Simulation summary

formula, space group, functional, remark, result
trigonal Cs2In5Pd3Rb, "P-3m1, No. 164", r2SCAN+rVV10, -, elongation of the Wulff polyhedron 1; equilibrium morphology flatness 2.9; surface area fraction of the dominant form on the equilibrium crystal shape 57 %; weighted surface energy of the Wulff shape 0.28 J/m^2; E_f of a 5 nm nanoparticle -0.249 eV atom⁻¹; sphericity of the Wulff shape 0.75
trigonal OSc6Sn2, "P-3m1, No. 164", r2SCAN meta-GGA, -, elongation of the Wulff polyhedron 1.02; equilibrium morphology flatness 1; surface area fraction of the dominant form on the equilibrium crystal shape 31 %; weighted surface energy of the Wulff shape 1.13 J/m^2; E_f of a 5 nm nanoparticle -0.981 eV atom⁻¹; sphericity of the Wulff shape 0.94
orthorhombic Bi4KSb8Sn2Ti12, "Pmm2, No. 25", r2SCAN+rVV10, -, elongation of the Wulff polyhedron 1; equilibrium morphology flatness 3.19; surface area fraction of the dominant form on the equilibrium crystal shape 60 %; weighted surface energy of the Wulff shape 0.57 J/m^2; E_f of a 5 nm nanoparticle -0.254 eV atom⁻¹; sphericity of the Wulff shape 0.73
monoclinic N8O4RbZr10, "P21/m, No. 11", r2SCAN meta-GGA, -, elongation of the Wulff polyhedron 1.01; equilibrium morphology flatness 4.86; surface area fraction of the dominant form on the equilibrium crystal shape 72 %; weighted surface energy of the Wulff shape 0.69 J/m^2; E_f of a 5 nm nanoparticle -2.191 eV atom⁻¹; sphericity of the Wulff shape 0.61
orthorhombic La3O6Zn, "Cmc21, No. 36", r2SCAN meta-GGA, with most of the surface rearranged, elongation of the Wulff polyhedron 1.05; equilibrium morphology flatness 1.12; surface area fraction of the dominant form on the equilibrium crystal shape 90 %; weighted surface energy of the Wulff shape 0.63 J/m^2; E_f of a 5 nm nanoparticle -2.936 eV atom⁻¹; sphericity of the Wulff shape 0.87
monoclinic LiO16V7, "Pm, No. 6", r2SCAN meta-GGA, -, elongation of the Wulff polyhedron 1.17; equilibrium morphology flatness 1.35; surface area fraction of the dominant form on the equilibrium crystal shape 37 %; weighted surface energy of the Wulff shape 0.59 J/m^2; E_f of a 5 nm nanoparticle -2.495 eV atom⁻¹
Mg5In2, Ibam, r2SCAN+rVV10, -, elongation of the Wulff polyhedron 1.02; equilibrium morphology flatness 1.05; surface area fraction of the dominant form on the equilibrium crystal shape 20 %; weighted surface energy of the Wulff shape 0.78 J/m^2; E_f of a 5 nm nanoparticle 0.023 eV atom⁻¹; sphericity of the Wulff shape 0.96
monoclinic C6Nb5Zr, "C2/m, No. 12", r2SCAN meta-GGA, -, elongation of the Wulff polyhedron 1; equilibrium morphology flatness 1; weighted surface energy of the Wulff shape 1.59 J/m^2; E_f of a 5 nm nanoparticle -0.533 eV atom⁻¹; sphericity of the Wulff shape 0.81